r2SCAN+rVV10 run on ZrMoSe3Te (space group P3m1), -0.5% biaxial strain in the (0001) plane finished: strain normal to the (0001) plane = 0.327 %
DFT-HSE06 run on Ba2GeTe4 (space group P21/m) finished: mean distance from Ge to its 4 nearest neighbours = 2.574 Å
TASK run on Ba3PCl3 (space group Pm-3m) finished: mean electron effective mass = 0.49 m_e
MGGAC run on MnAsSe4 (space group P-1) finished: calculated band gap = 0.00 eV